Task: estimate the PET-OMAD-S (machine-learned potential) result for GeSc2S2Te2 (Pmm2) (at 0.5 GPa).
Answer: volume 24.0 Å3/atom

Task: estimate the MACE-MPA-0 (machine-learned potential) result for TiMoN2 (P-3m1, #164).
Answer: formation energy per atom -0.97 eV per atom

Q: What does HSE06 hybrid DFT give for Ru8Si (I4/mmm)?
A: The D(E) averaged from about 0.2 eV below to about 0.2 eV above E_F is 0.620 states/eV per atom.

Task: estimate the TPSS result for Be2ZnSe3 (Cc, #9).
Answer: calculated VBM–CBM gap 2.77 eV

Q: What does r2SCAN meta-GGA give for Al4CO4 (Cmc2_1, #36) (remark: doubtful)?
A: The directionally averaged hole effective mass (harmonic mean) is 5.221 m₀.

Task: estimate the MS1 result for Cu2SrSnSe4 (I-42m, #121) (remark: doubtful: it relaxed to a cell whose proportions differ from the given one's by over 8%).
Answer: volume 26.1 Å3/atom

As measured, Ag (cubic close-packed, Fm-3m) at ambient pressure has a density of 10.5 g/cm³.
Q: What does r2SCAN meta-GGA give for Ag (Im-3m, #229) (external pressure of 7.5 GPa)?
A: The unit-cell parameter a is 3.200 Å, the density is 10.93 g cm⁻³, the ⟨d_NN⟩ is 2.771 Å, the minimum distance from Ag to its nearest neighbors is 2.771 Å, the longest Ag bond length in the first coordination shell is 2.771 Å and the volume change is -6.051 %.

Q: What does r2SCAN+rVV10 give for HfTi3MoSe10 (P3m1, #156) (remark: doubtful: it includes the strain energy of another functional's geometry)?
A: The formation energy per atom is -1.16 eV per atom.